Simulation summary

ordered Cs0.5Rb1.5PtSb2 [Amm2] by r2SCAN → volume 37.1 Å³/atom